Calculations on an O atom (bonded to 2 Ga and 1 Zn; 3.47 Å from the defect) at interstitial H (charge +1; as a hydroxyl; nearest metals Zn at 2.5 Å, Ga at 2.5 Å, Ga at 2.5 Å, Ga at 2.6 Å and Zn at 2.8 Å) in amorphous Ga-Zn mixed oxide with a molar Ga-to-Zn ratio of 1:1 with r²SCAN (remark: such values missed their lab check; a learned potential made the glass; includes a lasting rearrangement of the glass) yield a NQCC C_Q for ¹⁷O of 5.47 MHz and a quadrupole asymmetry parameter η of 0.39. With LAK on r2SCAN geometries, we obtain for an O atom (bonded to 2 In and 1 Zn; 3.13 Å from the defect) at an O vacancy with one H 2.6 Å away (charge -1; as H on metal; the missing O was bonded to 3 In and 1 Zn; the metals nearest to the vacant site are Ga at 1.7 Å, In at 1.7 Å, In at 2.5 Å, In at 2.9 Å and Zn at 3.2 Å) in amorphous In-Ga-Zn oxide (In:Ga:Zn = 4:1:1) (remark: such values missed their lab check; a learned potential made the glass; metals trap two of the electrons, and in HSE06 such forms are almost never as stable as charge +1) a NQCC C_Q for ¹⁷O of 4.69 MHz. Calculations on an O atom (bonded to 2 In and 3 Zn; to 1 In and 3 Zn without the defect; 2.98 Å from the defect) at an O vacancy (charge 0; the missing O was bonded to 4 Zn; nearest metals Zn at 1.5 Å, Zn at 1.6 Å, Zn at 1.7 Å, Zn at 2.9 Å and Zn at 3.2 Å) in In-Ga-Zn oxide (amorphous, 5:1:6 metal atomic ratio) with r²SCAN (remark: such values missed their lab check; a learned potential made the glass) yield a NQCC C_Q for ¹⁷O of -2.78 MHz and a quadrupole asymmetry parameter η of 0.56. With LAK on r2SCAN geometries, we obtain for an O atom (bonded to 2 In and 1 Ga at 1.88 to 2.06 Å) in amorphous In-Ga mixed oxide with a molar In-to-Ga ratio of 1:2 (defect-free, quenched sample 3) (remark: such values missed their lab check; a learned potential made the glass) a NQCC C_Q for ¹⁷O of 5.01 MHz. Calculations on an O atom (bonded to 3 In and 1 Zn; to 4 In and 1 Zn without the defect; 2.49 Å from the defect) at an O vacancy (charge +2; the missing O was bonded to 3 In and 1 Zn; nearest metals In at 2.0 Å, Zn at 2.4 Å, In at 2.5 Å, In at 2.6 Å and Zn at 3.2 Å) in amorphous In-Zn mixed oxide with a molar In-to-Zn ratio of 2:1 with LAK on r2SCAN geometries (remark: such values missed their lab check; a learned potential made the glass) yield a NQCC C_Q for ¹⁷O of -1.62 MHz. Calculations on an O atom (bonded to 1 In, 1 Ga and 1 Zn; 3.44 Å from the defect) at an O vacancy (charge 0; the missing O was bonded to 1 In and 2 Zn; nearest metals Zn at 1.6 Å, In at 1.6 Å, Zn at 1.9 Å, Ga at 3.4 Å and Ga at 3.6 Å) in In-Ga-Zn oxide (amorphous, 1:2:1 metal atomic ratio) with HSE06 on r2SCAN geometries (remark: such values missed their lab check; a learned potential made the glass; the sign means little, as η is near 1) yield a NQCC C_Q for ¹⁷O of 4.07 MHz. With HSE06 on r2SCAN geometries, we obtain for an O atom (bonded to 4 In; 3.27 Å from the defect) at two interstitial H from a split H2 (charge 0; as one H on metal and a hydroxyl; the metals nearest to either H are In at 1.8 Å, Ga at 2.6 Å, In at 2.7 Å, In at 2.7 Å and In at 2.8 Å) in amorphous In-Ga mixed oxide with a molar In-to-Ga ratio of 2:1 (remark: such values missed their lab check; a learned potential made the glass) a NQCC C_Q for ¹⁷O of 3.26 MHz. Calculations on an O atom (bonded to 2 Ga and 1 Zn; 2.74 Å from the defect) at an O vacancy holding one H (charge +1; as H on metal; the missing O was bonded to 2 Ga and 1 Zn; nearest metals Ga at 1.7 Å, Zn at 2.2 Å, Ga at 2.2 Å, Zn at 2.8 Å and Ga at 3.2 Å) in amorphous In-Ga-Zn oxide (In:Ga:Zn = 2:3:1) with r²SCAN (remark: such values missed their lab check; a learned potential made the glass; includes a lasting rearrangement of the glass) yield a NQCC C_Q for ¹⁷O of 4.79 MHz and a quadrupole asymmetry parameter η of 0.54. Calculations on an O atom (bonded to 3 Ga; 3.89 Å from the defect) at interstitial H (charge -1; as a hydroxyl; nearest metals Ga at 2.4 Å, Ga at 2.4 Å, Ga at 2.6 Å, Ga at 2.6 Å and Ga at 2.6 Å) in Ga₂O₃ with an amorphous structure with r²SCAN (remark: such values missed their lab check; a learned potential made the glass; metals trap two of the electrons; includes a lasting rearrangement of the glass) yield a NQCC C_Q for ¹⁷O of 5.00 MHz and a quadrupole asymmetry parameter η of 0.34. Calculations on an O atom (bonded to 2 Ga and 1 Zn; 2.82 Å from the defect) at an O vacancy holding one H (charge +1; as H on metal; the missing O was bonded to 2 Ga and 2 Zn; nearest metals Zn at 1.9 Å, Ga at 1.9 Å, Zn at 2.4 Å, Ga at 2.4 Å and Zn at 3.4 Å) in amorphous Ga-Zn mixed oxide with a molar Ga-to-Zn ratio of 2:1 with r²SCAN (remark: such values missed their lab check; a learned potential made the glass) yield a NQCC C_Q for ¹⁷O of 5.24 MHz and a quadrupole asymmetry parameter η of 0.23. Calculations on an O atom (bonded to 3 Ga at 1.80 to 1.91 Å) in amorphous In-Ga mixed oxide with a molar In-to-Ga ratio of 1:5 (defect-free, quenched sample 5) with r2SCAN with semicore states (remark: such values missed their lab check; a learned potential made the glass) yield a NQCC C_Q for ¹⁷O of 4.57 MHz. Calculations on an O atom (bonded to 2 In, 1 Ga and 1 Zn; 3.38 Å from the defect) at an O vacancy (charge +2; the missing O was bonded to 1 In and 3 Zn; nearest metals Zn at 2.0 Å, Zn at 2.5 Å, In at 2.5 Å, Zn at 2.9 Å and Zn at 3.2 Å) in InGaZnO₄ in a low-density amorphous state at 4.75 g/cm³ with HSE06 on r2SCAN geometries (remark: such values missed their lab check; a learned potential made the glass) yield a NQCC C_Q for ¹⁷O of 3.54 MHz.